Q: What does r²SCAN with half a core hole give for an O atom (neighbours In at 2.07 Å (which has 6 O), In at 2.12 Å (6 O), In at 2.21 Å (6 O)) in InGaZnO₄ with an amorphous structure (quenched structure 6, no defects, broadening of 1 eV, energy axis shifted so the ZnO peak matches experiment) (remark: not checked against measurements; a learned potential made the glass)?
A: The peak cross-section of the O K-edge absorption (1st of 2 peaks) is 1.11 Mb and the peak cross-section of the O K-edge absorption (2nd of 2 peaks) is 0.94 Mb.